DFT results

[r2SCAN] amorphous In-Ga-Zn oxide (In:Ga:Zn = 2:3:1), 36 Ga atoms, defect-free, quenched sample 4 (remark: not checked against measurements; a learned potential made the glass): standard deviation over atoms of the initial-state Ga 1s shift = 0.25 eV, lowest initial-state Ga 1s binding-energy shift (relative to their mean) = -0.51 eV, highest initial-state Ga 1s binding-energy shift (relative to their mean) = 0.54 eV